Computed values

A sheet of Y2GeCl2 [P-3m1] (1 layer) was studied in HSE06+D3, where its calculated VBM–CBM gap equals 0.58 eV.
Cu2MoSe4 [P-42m] was studied in r2SCAN+rVV10, where its unit cell dimension a equals 5.507 Å, its lattice constant c equals 5.485 Å, its mass density equals 5.381 g/cc, its mean nearest-neighbour (NN) spacing equals 2.375 Å and its mean interlayer d-spacing equals 5.485 Å.
the CdHgS2(100) surface [P-4m2] (slab thickness = 18.6 Å) was studied in hybrid DFT (HSE06), where its calculated VBM–CBM gap equals 1.51 eV.
the Ir3Co4(11-20) surface [R-3m] (slab thickness = 5.2 Å) was studied in DFT-LDA, where its magnetization M equals 1.05 Bohr magnetons per atom.
A neutral As monovacancy (site 3 of 3) in Ga4Al2As3Sb3 [P3m1] (36-site supercell, all Δμ = 0 relative to the elemental phases) was studied in PET-OMat-S (machine-learned potential), where its defect formation enthalpy ΔHf equals 3.58 eV.
Within DFT (PBEsol), a (100) film of Ta3WMo2 (about 9 Å thick (on the ordered crystal's own axes), with Cr for the outermost Mo) is found to have a calculated VBM–CBM gap of 0.00 eV.
Within SevenNet-l3i5 (machine-learned potential), the RhNi3(10-10) surface [P6_3/mmc] (slab thickness = 8.8 Å) is found to have a surface energy per unit area of 2.09 J m-2.
Within HSE06+D3, Sr6TeSe2I6 [C2/m] is found to have a mean Te–neighbor distance (6 nearest neighbors) of 3.305 Å and a mean Se–neighbor distance (6 nearest neighbors) of 3.198 Å.
Within DFT (r2SCAN), an In dopant on a Zn site in Ag5ZnSb [P4/mmm] (In doping level: 12.5%) (remark: doubtful) is found to have a mean density of states in a window of roughly ±0.4 eV centred on EF of 0.335 states/eV per atom.
A free-standing 2D crystal of SnCl2 [C2/m] (1L) was studied in hybrid DFT (HSE06), where its calculated direct band gap equals 3.456 eV and its hole effective mass mh* harmonically averaged over directions equals 2.032 mₑ. In the lab, bulk SnCl2 (Pnma) shows a band gap of 3.9 eV.
the HgGeSb2(110) surface [I-42d] (slab thickness = 6.7 Å) was studied in DFT (PBEsol) (remark: doubtful), where its work function equals 4.73 eV.
Cu2Al2STe3 [C2] was studied in rMS-RPBEl, where its hole effective mass mh* harmonically averaged over directions equals 0.340 mₑ.
A free-standing 2D crystal of BiIn2SbTe6 was studied in DFT (PBEsol) (remark: doubtful), where its CBM depth below vacuum equals 4.72 eV.
Within DFT (PBEsol), Mn3Co5Ni2 [P4/mmm] (remark: not the ground state; doubtful) is found to have a mean density of states in a window of roughly ±0.4 eV centred on EF of 1.401 states/eV per atom and a spin polarisation of the electronic states near the Fermi level of -5.31 %.
Within DFT (r2SCAN), a neutral Pt antisite on the Si site (6-fold site) in MgScPt4Si2 [Amm2] (supercell of 24 atoms) is found to have a mean outward relaxation of the nearest neighbours around the defect of 0.196 Å and a maximum host-atom displacement of 0.236 Å.
Within SevenNet-l3i5 (machine-learned potential), CsKAg2F6 [I422] (remark: doubtful) is found to have a θD from the mean sound velocity of 237.2 K.
the Co6Cu(001) surface [C2/m] (slab thickness = 22.0 Å) was studied in hybrid DFT (HSE06) (remark: doubtful: it includes the strain energy of another functional's geometry), where its surface energy per unit area equals 1.98 J m-2.
Within GW (G₀W₀@r2SCAN), a neutral F monovacancy in rorisite (CaFCl) [P4/nmm] (24-atom supercell at +1.2% (001) epitaxial strain) is found to have a calculated maximum bandgap in the neighbourhood of the Fermi energy of 4.768 eV and a calculated electronic gap between occupied and empty levels of 2.755 eV.
the BaRhAg2In4(11-20) surface [R-3m] (slab thickness = 4.6 Å) was studied in DFT (r2SCAN), where its surface energy per unit area equals 0.71 J m-2.
the Rh2ZnSn4(10-11) surface [R-3m] (slab thickness = 7.4 Å) was studied in hybrid DFT (HSE06) (remark: doubtful: it includes the strain energy of another functional's geometry), where its surface energy per unit area equals 0.84 J m-2.
Within DFT (r2SCAN), Mg4Pd3In [P4/mmm] is found to have a mean density of states in a window of roughly ±0.4 eV centred on EF of 0.328 states/eV per atom.
A Ga dopant on a Ge site (site 2 of 2) in SnGe2SiSe8 [P2] (1/8 substitution) was studied in hybrid DFT (HSE06), where its total magnetization of the cell equals 1 Bohr magnetons and its largest local magnetic moment (spin contribution) equals 0.070 Bohr magnetons.
A Cu dopant on a Fe site (8-fold site) in Fe6SnSi [P4/mmm] (1/24 substitution) was studied in BEEF-vdW, where its mean density of states in a window of roughly ±0.4 eV centred on EF equals 0.822 states/eV per atom, its spin polarisation of the electronic states near the Fermi level equals -27.97 %, its total magnetization of the cell equals 42.84 Bohr magnetons and its largest local magnetic moment (spin contribution) equals 2.623 Bohr magnetons.
the NaMn3O6(010) surface [C2/m] (slab thickness = 8.4 Å) was studied in DFT (r2SCAN), where its surface energy per unit area equals 0.96 J m-2.
Within DFT-LDA, the TiSiGe(010) surface [Fdd2] (slab thickness = 8.6 Å) is found to have a calculated VBM–CBM gap of 0.00 eV.
Within TM, a neutral Sc monovacancy (site 1 of 2) in Sc2H2ClBr3 [P3m1] (supercell of 32 atoms) is found to have a total magnetization of the cell of 1 Bohr magnetons and a largest local magnetic moment (spin contribution) of 0.198 Bohr magnetons.
Within r2SCAN+SOC, a La dopant on a Ba site in Ba2Zn7In [C222] (1/6 substitution) is found to have a mean density of states in a window of roughly ±0.4 eV centred on EF of 0.553 states/eV per atom.
Nb12Al5SiC6 [P-62m] was studied in r2SCAN+rVV10, where its mean density of states in a window of roughly ±0.4 eV centred on EF equals 0.350 states/eV per atom.
Within DFT (PBEsol), a neutral Rh monovacancy (site 3 of 3) in W3Rh5 [Amm2] (32-site supercell, μ_W at the W-rich limit) is found to have a defect formation enthalpy ΔHf of 3.05 eV.
Within hybrid DFT (HSE06), a neutral V vacancy (site 3 of 5) in V12AuGa3 [Pmmm] (32-atom cell, from the pure elements) (remark: doubtful: it includes the strain energy of another functional's geometry) is found to have a defect formation enthalpy ΔHf of 2.15 eV.
Within HSE06+D3, Sn3GeSSe7 [Cm] is found to have a unit cell dimension a of 14.14 Å, a b of 3.739 Å, a lattice constant c of 12.93 Å, a mass density of 5.522 g/cc, a mean nearest-neighbour (NN) spacing of 2.600 Å and a lattice parameter β (conventional cell) of 116.9 °.
the Fr2NaAlCl6(110) surface [Fm-3m] (slab thickness = 7.3 Å) was studied in r2SCAN+rVV10 (remark: doubtful: it includes the strain energy of another functional's geometry), where its surface energy per unit area equals 0.32 J m-2.